Calculated properties

Calculations on Ti in place of one Ta atom 1.3 Å below the Al-terminated Al3Ta(110) surface with r²SCAN+rVV10 on rescaled rev-vdW-DF2 geometries (remark: the same calculation in rev-vdW-DF2 missed its lab check on pure metals) yield a substitution energy (Ti taken from solid Ti, Ta returned to solid Ta) of -0.36 eV and a segregation energy (from the like site 4.0 Å deep, negative if this site is favored) of -0.11 eV.